First-principles data

Calculations on the gas-phase dissociative ionization e⁻ + c-C4F7 → C4F6 (SMILES FC1(F)[C]C(F)(F)C1(F)F) + F⁺ + 2 e⁻ (parent molecule: heptafluorocyclobutyl radical) with B2GP-PLYP-D3(BJ)//ωB97X-D3(BJ) (remark: not checked against measurements) yield a thermochemical threshold E_th(0 K) of 22.56 eV.
With scalar-relativistic LDA, we obtain for the isolated neutral Te–Ba diatomic system (lowest-energy state found, zero impact parameter, as a function of c.m. collision energy) (remark: not checked against measurements) a turning-point distance for a collision energy of 1000 eV of 0.746 angstrom and a turning-point distance for a collision energy of 3000 eV of 0.536 angstrom.
Calculations on the elementary reaction Rh(acac)3(ads) → Rh(acac)2(ads) + acac(ads) on the Rh(211) surface (acac: acetylacetonate) with rev-vdW-DF2 (remark: this method missed its lab check; DFT didn't follow the whole path) yield an E_a from the adsorbed reactant of 1.03 eV and a transition-state energy referenced to the vapor-phase reactant of -1.80 eV.
Calculations on substitutional Cl on Si sites at the (114)[1-10] symmetric tilt grain boundary of C11b-MoSi₂ (one impurity atom per 0.81 nm²) with r2SCAN meta-GGA (remark: not checked against measurements; the host has moments that may be an artifact; the fracture surfaces are metastable) yield a ΔW_sep per solute atom (Rice-Wang), solute at the most stable site of either fracture surface, negative for embrittlement of -4.25 eV, a solute-induced change in work of separation, with the solute at its most stable site on either fracture surface of -0.84 J/m² and an energy to transfer the solute from a substitutional site in bulk MoSi₂ to its most stable site on either fracture surface of -6.32 eV.
With RPBE ΔSCF on r2SCAN+rVV10 geometries, we obtain for a surface Al atom (bonded to 9 Al, and to Hf of the adsorbate; 0.1 Å above the adsorbate-free surface's top heavy atom; one of 2 alike) beside intact adsorbed Hf(NMe2)4 on clean Al(111) (surface concentration Γ = 0.91 nm⁻²) (remark: its lab check passed, but had no case like this) an Al 2p3/2 BE (vs. E_F, one-point calibration to experiment) of 72.47 eV and an aluminum 2p3/2 core-electron binding energy shift (ΔCEBE) from the same level in the substrate of -0.18 eV.
Calculations on a Zr atom (bonded to 7 O at 2.09 to 2.64 Å and 1 H at 2.15 Å; bonded to the added H; 3.6 Å into the orthorhombic Hf0.5Zr0.5O2 from the interface) at interstitial H (charge -1; 4.1 Å into the orthorhombic Hf0.5Zr0.5O2 from the interface) in a stack of amorphous SiO₂ with an orthorhombic Hf₀.₅Zr₀.₅O₂(100) overlayer with HSE06 ΔSCF (remark: atoms' shifts narrowly missed their lab check; one small model of the interface; the alloy is an ordered stand-in) yield a core-level Zr 3d binding-energy shift (relative to the mean line inside the orthorhombic Hf0.5Zr0.5O2 without the defect) of -0.27 eV.
With a collision-limit estimate on CCSD(T)//PBE0-D3(BJ) with Lindemann falloff, we obtain for the gas-phase reaction CH3CH2NHCH3 → CH3CH2NH + CH3 (remark: not checked against measurements) a log10 of an upper bound on the rate constant in s⁻¹ at 300 °C, in 100 Pa of N₂ of -12.0.
With r2SCAN meta-GGA, we obtain for S substituting for O at the I1 intrinsic stacking fault on (0001) in ZnO in P6₃mc (q = 0) a sulfur Bader net charge at the nearest site to the fault plane of -1.00 e, a d_NN(S), site closest to fault plane of 2.24 angstrom, a sulfur Bader net charge away from the fault (bulk-like site) of -1.00 e, a shortest interatomic distance to S at a site far from the fault of 2.239 angstrom and a V_rel (far from the fault) of 11.9 Å³.
Calculations on a free-standing (110) slab, 0.46 nm thick, of TiSi₂ in Cmcm (8 atomic planes, both surfaces truncated at the Si plane 0.40 Å above the next Si plane) with r2SCAN meta-GGA yield an optimized spacing between layers 1 and 2, counted from the top surface of 0.462 angstrom, an optimized spacing between layers 2 and 3, counted from the top surface of 0.644 angstrom and an optimized spacing between layers 3 and 4, counted from the top surface of 0.211 angstrom.
With HSE06 hybrid DFT, we obtain for substitutional Au on the Hf site in HfZrO₄ in Pc (ordered alloy, ground-state structure in each charge state) (remark: the supercell may bias an open shell's anisotropy; not checked against measurements) a lowest eigenvalue of the elastic dipole tensor in charge state 0 (positive for lattice expansion) of -5.1 eV, a P_2 (q = 0), elastic dipole tensor eigenvalue with P_1 ≤ P_2 ≤ P_3 (positive for expansion) of 2.7 eV and a maximum eigenvalue of the elastic dipole tensor P_ij for q = 0 (positive = expansive) of 7.5 eV.
Calculations on HfO₂ in the orthorhombic Pbcn structure with 3.12% Sr on the cation sublattice and 1.56% charge-compensating vacancies on the O sublattice (film constrained in plane to the (001) net of the polar phase, biaxially strained by -2%, own lowest-energy orientation, alloy modeled by one Hf₃₁SrO₆₃ SQS) with r2SCAN meta-GGA (remark: not checked against measurements) yield an energy relative to the polar orthorhombic Pca2_1 film of 5.8 meV per formula unit.
Calculations on an O atom (bonded to 2 In and 2 Zn; 3.37 Å from the defect) at an O vacancy holding two H (charge +2; as one H on metal and a hydroxyl; the missing O was bonded to 1 In, 1 Ga and 1 Zn; nearest metals Ga at 1.6 Å, Zn at 2.0 Å, Zn at 3.0 Å, In at 3.0 Å and In at 3.6 Å) in low-density amorphous InGaZnO₄ (5.24 g/cm³) with HSE06 on r2SCAN geometries (remark: such values missed their lab check; a learned potential made the glass) yield an electric quadrupole coupling constant C_Q of the O-17 nucleus of -3.34 MHz.
Calculations on the splitting of the Si–O bond of SiF₃-OB(OH)₂ (a molecular model of borosilicate glass) on reaction with H₃PO₄ in water (3 additional explicit water molecules, 1 M etchant, associative mechanism) with PBE0-D3(BJ)/SMD//B3LYP-D4 (remark: this method missed its lab check; rough, as its top isn't a saddle) yield an overall free-energy barrier ΔG‡ (25 °C, largest climb from the reactants or any earlier minimum) of 30.4 kJ/mol and a lg(k/s⁻¹) per bond from Eyring theory at 25 °C and c(etchant) = 1 mol/L of 7.5.
With DFT (PBEsol), we obtain for wurtzite Zn0.67Mg0.33O with Al on 12.5% of the cation sites and compensating vacancies on 6.25% of the cation sites (stress-free, one quasi-random Zn23Mg16Al6O48 cell) (remark: not checked against measurements) a piezoelectrically stiffened longitudinal sound velocity along the c axis of 6.51 km/s.
Calculations on Be and Si co-doped wurtzite AlN (16.7% and 16.7% of cation sites, respectively) (zero external stress, random alloy modelled by one Al₃₂Be₈Si₈N₄₈ SQS) with DFT-LDA (remark: the same calculation in r2SCAN+rVV10 missed its lab check) yield a thickness-extensional coupling factor squared, k_t² of 6.0 %.
With detailed balance with unit sticking on optB88-vdW//rev-vdW-DF2, we obtain for CHCCHCCF₂ adsorbed on Al-terminated theta-CuAl₂(001) (remark: the same calculation in rev-vdW-DF2 missed its lab check on binding energies) a log10 k_des(200 °C) in s⁻¹ of -22.1, a log10 k_des(300 °C) in s⁻¹ of -14.8 and a log10 k_des(400 °C) in s⁻¹ of -9.7.
With B2GP-PLYP-D3(BJ)//ωB97X-D3(BJ), we obtain for the gas-phase ion-pair formation e⁻ + SiH2(NMe3) → SiH(NMe3)⁺ + H⁻ + e⁻ (remark: not checked against measurements) a thermochemical threshold E_th(0 K) of 8.59 eV.
Calculations on substitutional Zn on the La site in hexagonal La₂O₃ (μ_tot(q = -1) = 0 μB, μ_tot(q = -2) = 1 μB) with HISS (remark: one charge is never the lowest (negative U); such values missed their lab check) yield a vertical defect-to-conduction-band transition energy, initial charge -2 of 1.99 eV.
With r2SCAN+rVV10, we obtain for Ruddlesden-Popper Sr₃Ti₂O₇ with Sr-site Ca substitution (x = 4/2 per formula unit) (lowest arrangement found, stress-free, space group Cmc21) (remark: not checked against measurements) an average length of the bonds to calcium of 2.451 angstrom, a length of the shortest bond to any calcium atom of 2.243 angstrom, an ECoN(Ca) of 6.8, a maximum calcium offset with respect to its site in the ideal structure of 0.15 angstrom, an average length of the bonds to strontium of 2.708 angstrom and a length of the shortest bond to any strontium atom of 2.538 angstrom.
With r2SCAN+rVV10, we obtain for PH3 adsorbed on Si(110), with one H on each top Si atom (coverage 0.80 per nm², intact) a net charge of the adsorbed species by Bader partitioning of 0.00 e and a change in vacuum level on adsorption of -0.13 eV.
With DFT (PBEsol), we obtain for monoclinic (P21/c) ZrO2 with Sc on 6.25% of the cation sites and F on 3.12% of the anion sites (stress-free, one quasi-random Zr30Sc2O62F2 cell) (remark: not checked against measurements) a mean optical dielectric constant of 5.20.
Calculations on gaseous CrOCl⁺ (cation of: chlorooxochromium) with ωB97M-V//ωB97X-D3(BJ) (remark: a ground state's spin is unsure) yield a multiplicity of the electronic ground state of 3.
With r2SCAN meta-GGA, we obtain for a Zn atom (bonded to 4 O; 3.05 Å from the defect) at an O vacancy holding two H (charge +2; as one H on metal and a hydroxyl; the missing O was bonded to 2 Ga and 1 Zn; nearest metals Ga at 1.7 Å, Ga at 2.1 Å, Zn at 2.2 Å, Zn at 3.3 Å and Zn at 3.5 Å) in amorphous oxide of Ga and Zn in the atomic ratio 1:1 (remark: not checked against measurements; a learned potential made the glass; without the cell's charged background, about 0.2 eV higher per unit of positive charge; with the core hole its sign may differ) an initial-state Zn 1s core-level binding energy shift relative to the Zn average in the defect-free film of 0.57 eV and a change in the atom's initial-state Zn 1s binding energy on introducing the defect of 0.09 eV.
With HSE06 on r2SCAN geometries, we obtain for vacancy-mediated migration of Co in NbB₂ in P6/mmm (substitutional on the Nb site, paired with V_Nb) (remark: not checked against measurements; an upper bound; a lower path may be missing; a hybrid on so coarse a k-mesh is unreliable in a metal; activation energies built on it missed their lab check) a migration barrier within the (001) plane of 4.86 eV.